Q: What does mBEEF give for Co3NiRu4 in Im-3m (remark: doubtful)?
A: The ΔE<sub>f</sub> is 0.20 eV atom⁻¹.

Task: estimate the r2SCAN+SOC result for In<sub>2</sub>NAs in #26 (remark: doubtful: it includes the strain energy of another functional's geometry).
Answer: ΔE<sub>f</sub> -0.11 eV atom⁻¹

Task: estimate the PBEsol result for Au2AgZn in Cmmm.
Answer: ΔE<sub>f</sub> -0.13 eV atom⁻¹

Task: estimate the r²SCAN result for Mg<sub>3</sub>NCl<sub>2</sub>I in #6.
Answer: ΔE<sub>f</sub> -1.42 eV atom⁻¹

Q: What does vdW-DF3-opt2 give for ordered Zn<sub>0.25</sub>Hg<sub>0.75</sub>S in #38?
A: The ΔE<sub>f</sub> is -0.30 eV atom⁻¹.

Task: estimate the r2SCAN-L result for ordered CaGa<sub>0.5</sub>Al<sub>0.5</sub> in #160 (remark: doubtful: it includes the strain energy of another functional's geometry).
Answer: ΔE<sub>f</sub> -0.33 eV atom⁻¹

Q: What does PBEsol give for ZrPbTe in #129?
A: The ΔE<sub>f</sub> is -0.53 eV atom⁻¹.

Q: What does HSE06 give for TaPd2Cu in I4/mmm?
A: The ΔE<sub>f</sub> is -0.41 eV atom⁻¹.

Q: What does r²SCAN give for Ga3B3As4Sb2 in P3m1?
A: The ΔE<sub>f</sub> is 0.08 eV atom⁻¹.

Task: estimate the r²SCAN result for Mg<sub>4</sub>TaNbN<sub>6</sub> in #5.
Answer: ΔE<sub>f</sub> -1.28 eV atom⁻¹

Q: What does HSE06 give for YRh<sub>2</sub>NiB in #123?
A: The ΔE<sub>f</sub> is -0.89 eV atom⁻¹.

Task: estimate the PBEsol result for Na<sub>2</sub>GeClBr<sub>3</sub> in #71.
Answer: ΔE<sub>f</sub> -1.19 eV atom⁻¹

Q: What does MACE-MPA-0 (machine-learned potential) give for SrLa2AlO in P4/mmm?
A: The ΔE<sub>f</sub> is -1.31 eV atom⁻¹.

Q: What does r²SCAN give for CdGa<sub>3</sub> in #123?
A: The ΔE<sub>f</sub> is 0.14 eV atom⁻¹.

Q: What does r²SCAN give for Rb<sub>2</sub>CrCl<sub>4</sub> in #139?
A: The ΔE<sub>f</sub> is -1.93 eV atom⁻¹.

Task: estimate the mBEEF result for Ba2ZrGeO6 in Fm-3m.
Answer: ΔE<sub>f</sub> -3.02 eV atom⁻¹